DFT results

## a-InGaZnO4 at a low density of 5.24 g/cm³, Ga atom (bonded to 4 O; 2.64 Å from the defect) at interstitial H (charge +1; as a hydroxyl; nearest metals Ga at 2.4 Å, Ga at 2.5 Å, Ga at 2.5 Å, Ga at 2.6 Å and Zn at 2.8 Å)
r²SCAN results
remark: not checked against measurements; a learned potential made the glass; without the cell's charged background, about 0.2 eV higher per unit of positive charge; with the core hole its sign may differ
initial-state contribution to the Ga 1s binding energy shift from the average over Ga atoms in the defect-free film: 0.13 eV
initial-state Ga 1s core-level shift (CLS) from the same atom's binding energy in the pristine structure: 0.21 eV

## Fe-doped tetragonal (P42/nmc) HfO2 with Fe on 12.5% of cation sites and compensating vacancies on 3.12% of O sites, stress-free, one quasi-random Hf28Fe4O62 cell
HSE06 results
remark: not checked against measurements; the tetragonal cell is distorted, and is tetragonal only on average
calculated E_gap (counting any defect levels): 3.65 eV

## a single Ir adatom at a B step (with a triangular microfacet), with Ni in every second site of its edge, of Ir(111)
transition-state theory on PBEsol results
remark: the same calculation in r2SCAN+rVV10 missed its lab check on barriers; the adatom is metastable, as it's lower once it enters or rearranges the surface; the added element's arrangement is assumed
terrace diffusion hop rate per path at 25 °C: 290000 s⁻¹
terrace diffusion hop rate per path at 100 °C: 7.3e+06 s⁻¹
terrace diffusion hop rate per path at 250 °C: 2.9e+08 s⁻¹
terrace diffusion hop rate per path at 400 °C: 2.2e+09 s⁻¹

## Si(100)-(2×1), with one H on each dimer atom, etch step (*Si)SiF3 + HF(g) + H2O(g) → *SiH + H2O(g) + SiF4(g) (HF breaking the last Si-Si back bond, with H2O as the proton's relay; once the site has reacted with 2 HF), 1.18 nm² cell
transition-state theory on r²SCAN+rVV10 results
remark: this method missed its lab check on barriers
log10 k_ads→TS (s⁻¹) at 25 °C, adsorbed state as reactant: -11.4
log10 k_ads→TS (s⁻¹) at 250 °C, adsorbed state as reactant: -2.2
log10 k_ads→TS (s⁻¹) at 600 °C, adsorbed state as reactant: 2.7

## asymmetric 48.9° grain boundary (1 -4 0)/(-10 -2 7) (Σ51) in CsCl-type OsAl
r²SCAN results
remark: a lower structure may exist
largest interstitial void radius (void center to nearest nucleus): 2.27 Å

## the reaction cyclo[C(CCH)CHCHCHCH]* → cyclo[C(CCH)CCHCHCH]* + H* on Al/Co-terminated CoAl(110)
harmonic transition-state theory on rev-vdW-DF2 results
remark: this method missed its lab check on barriers
log10 of the forward rate coefficient in s⁻¹ at 200 °C: 7.5
log10 of the forward rate coefficient in s⁻¹ at 300 °C: 8.6
log10 of the forward rate coefficient in s⁻¹ at 400 °C: 9.4
log10 of the reverse rate coefficient in s⁻¹ per surface site at 300 °C, for unit coverages of the reacting species: 7.5

## interstitial H in amorphous In-Ga-Zn oxide (In:Ga:Zn = 1:1:2), 162-atom sample no. 3, Fermi level at the conduction band minimum, against ½H2
r²SCAN results
remark: a learned potential made the glass; the activation energy is too high, to judge by measurements
ΔEf(min) + ΔEm(long-range) for charge state +1: -0.01 eV

## silanol-terminated SiO2 (α-cristobalite, (101) face) with 4.9 single ≡Si–OH sites per nm², N atom (in Cl2H3HfN2; bonded to 2 H, N and Hf) of the adsorbed product of the step O-HfCl3* + N2H4 → O-HfCl2(NHNH2)* + HCl (earlier: HfCl4 binds at O-H and loses Cl as HCl), coverage 0.61 per nm²
PBEsol ΔSCF on r²SCAN+rVV10 geometries results
remark: its lab check passed, but had no case like this; the product may have lower forms
N 1s core-electron binding energy (CEBE) from the adsorbate-free substrate's vacuum level on a scale anchored to one measured line: 406.65 eV

## a free-standing (100) film of 6 cation layers cut from non-polar orthorhombic (Pbcn) ZrO2, indexed on a 5.0 × 5.6 × 5.2 Å cell, at +1.5% biaxial strain, bare
r²SCAN+rVV10 results
remark: not checked against measurements; the Pbcn crystal isn't quite a minimum; the k-mesh can miss a band edge
ionization energy averaged over both surfaces: 7.58 eV
electron affinity averaged over both surfaces: 2.93 eV
calculated E_gap (counting any surface states): 4.65 eV

## reaction Si(CH3)3(N(CH3)2)* → Si(CH3)2(N(CH3)2)* + CH3* on Mo(110)
harmonic transition-state theory on r²SCAN+rVV10//rev-vdW-DF2 results
remark: the same calculation in rev-vdW-DF2 missed its lab check on barriers
log10 of the forward rate coefficient in s⁻¹ at 200 °C: 6.8
log10 of the forward rate coefficient in s⁻¹ at 300 °C: 7.6
log10 of the forward rate coefficient in s⁻¹ at 400 °C: 8.2
log10 of the reverse rate coefficient in s⁻¹ per surface site at 300 °C, for unit coverages of the reacting species: -4.7
log10 of the probability of reaction per surface impingement from the gas at 300 °C: -0.1

## clean copper (111) versus OH-terminated amorphous SiO2 (4.1 OH/nm²), initial uptake of HfI4 after the inhibitor (dimethylamino)trimethylsilane (100 Pa; a full layer wherever it stays), precursor at 10 Pa
transition-state theory on optB88-vdW//r²SCAN+rVV10 (no better than guessing on published processes) results
remark: r2SCAN+rVV10 missed its lab check on sticking probabilities; first steps on ideal surfaces, not a film's selectivity; one patch of a glass that a learned potential made; the reference surface relaxed to a lower form; the slab has a lower form; this approach missed its lab check on selectivity; uptake on Cu(111) may be too high; uptake on SiO2 may be too high
log10 of the ratio of the uptake rate on Cu(111) to that on SiO2 at 150 °C: 21.8
log10 of the ratio of the uptake rate on Cu(111) to that on SiO2 at 250 °C: 18.6

## Ti solute at the Σ5(210)[001] STGB in fcc Rh, substituting for Rh 1.1 Å from the boundary plane, one solute atom per 0.81 nm²
r²SCAN results
remark: this method missed its lab check
solute binding energy relative to a substitutional site in bulk Rh, negative if bound: -0.04 eV

## bare W(110), ordered monolayer of the carboxylic acid C12H24O3 (R-COOH → RCOO* + ½ H2, R = 11-hydroxyundecyl)
r²SCAN+rVV10 on rev-vdW-DF2 geometries results
remark: not checked against measurements; a small difference, which magnifies errors
ΔE_rxn per additional molecule for a coverage change from 4.04 to 4.72 nm⁻² (exothermic if negative): -3.4 eV

## gas-phase reaction Co(MeCp)2 + H2O → Co(MeCp)(OH) + MeCpH
r²SCAN-D4//PBE0-D3(BJ) results
remark: not checked against measurements; the saddle lies below the separated products; a ground state's spin is unsure; the products need a change of spin; the barrier from the reactants' complex may be much higher
Δ‡H (one step, 298 K, from separated reactants): 95.4 kJ mol⁻¹

## tetragonal (P42/nmc) ZrO2 co-doped with La on 6.25% and Ga on 6.25% of the cation sites, with compensating vacancies on 3.12% of the O sites, stress-free, one quasi-random Zr28La2Ga2O62 cell
LDA results
remark: not checked against measurements
shortest lattice parameter of the pseudocubic cell: 5.065 Å
intermediate pseudocubic lattice parameter: 5.107 Å
longest pseudocubic lattice constant: 5.108 Å

## monoclinic (P21/c) HfO2 with La on 12.5% of the cation sites and W on 6.25% of the cation sites, stress-free, one quasi-random Hf26La4W2O64 cell
r²SCAN results
remark: not checked against measurements; the monoclinic phase is strongly distorted
calculated E_gap (counting any defect levels): 3.13 eV